Computed values

Formula & Space group & Case & measured & Theory & Remark & Result \\
\hline
cubic K3Bi & Fm-3m & at 0.5 GPa & - & GLLB-SC & - & hole effective mass (harmonic mean over directions) 0.611 m₀ \\
rutile tin(IV) oxide & P4$_{2}$/mnm & +2.25% biaxial strain in the (001) plane & - & mBJ & - & hole effective mass (harmonic mean over directions) 1.679 m₀ \\
ordered Hf$_{0.5}$Zr$_{0.5}$SiO$_{4}$ & I-4m2 & - & - & DFT (PBE) & - & hole effective mass (harmonic mean over directions) 2.423 m₀ \\
rutile germanium(IV) oxide & - & - & - & DFT (PBE) & - & hole effective mass (harmonic mean over directions) 1.339 m₀ \\
zinc-blende gallium monophosphide & - & +1.2% biaxial strain in the (001) plane & unstrained GaP (cubic, F-43m): hole mass = 0.6 m_e & SCAN & - & hole effective mass (harmonic mean over directions) 0.209 m₀; elastic strain energy 3.786 meV atom⁻¹; average in-plane stress (σ$_{xx}$ + σ$_{yy}$)/2 (tensile > 0) 2.111 GPa \\
T2-Al$_{2}$C$_{2}$Mg & - & -0.8% biaxial strain in the (11-20) plane & - & PBE+D3(BJ) & - & hole effective mass (harmonic mean over directions) 0.616 m₀; elastic strain energy 1.545 meV atom⁻¹; average in-plane stress (σ$_{xx}$ + σ$_{yy}$)/2 (tensile > 0) -2.568 GPa \\
α-lithium aluminium oxide & - & +1.6% biaxial strain in the (11-20) plane & - & r2SCAN meta-GGA & doubtful & hole effective mass (harmonic mean over directions) 1.718 m₀ \\
F$_{6}$K$_{2}$NaRh & Fm-3m & - & - & DFT-LDA & - & hole effective mass (harmonic mean over directions) 5.850 m₀ \\